With r2SCAN meta-GGA, we obtain for Y2Rh4Ga3Al (#115) an electrons per atom (filled shells, Y 4d) of 1.8, a band centre from the Fermi level (filled shells, Y 4d) of -2.69 eV, an electrons per atom (filled shells, Rh 4d) of 8.4, a band centre from the Fermi level (filled shells, Rh 4d) of -2.63 eV, an electrons per atom (filled shells, Ga 4s) of 1.1 and a band centre from the Fermi level (filled shells, Ga 4s) of -7.13 eV.

Calculations on MgAlCrO4 spinel (#74) with r²SCAN+U yield a distance to the next valence band of its spin of 0.00 eV.

Calculations on Ge(BF4)2 (#12) with r²SCAN+rVV10 yield a quadrupole coupling size (B) of 0.296 MHz and a highest NQR line (B) of 0.151 MHz.

Calculations on Hf2V3Si4 (#14) with r2SCAN meta-GGA yield a permittivity at 633 nm (ε1) of 2.5 and a permittivity at 633 nm (ε2) of 18.